First-principles data

[PBEsol] CuW (space group P4/mmm, no. 123), (001) in-plane biaxial strain of -2%: calculated band gap = 0.0 eV
[RPBE+D3] ordered Ge0.25Si0.75O2 (space group C2/m, no. 12), external pressure of 6 GPa: mean electron mass = 0.47 electron masses
[PBE] Zr3CN2 (space group P-3m1, no. 164), uniaxial strain ε = +0.75% along [1-100]: calculated band gap = 0.0 eV
[PET-OMat-S (machine-learned potential)] NbVO4 (space group Cmmm, no. 65), (001) in-plane biaxial strain of -0.8%: volume = 12 Å³ per atom
[PET-OMat-S (machine-learned potential)] PdCs2Br4 (space group P4/mmm, no. 123): energy of formation = -1.4 eV per atom
[Tersoff (force field)] SiGe (space group Cm): volume = 21 Å³ per atom
[PBE+D3(BJ)] PbSiAs2 (space group R3m), +1.5% biaxial strain in the (0001) plane: energy relative to the unstrained cell = 2.224 meV/atom, mean in-plane stress, positive in tension = 0.821 GPa
[GFN1-xTB (tight binding)] SbB7N8 (space group Amm2, no. 38), lattice fixed to that of AlB7N8 (remark: doubtful: it relaxed to a cell whose proportions differ from the given one's by over 8%): density of states within about 0.4 eV of the Fermi level = 0.259 states/eV per atom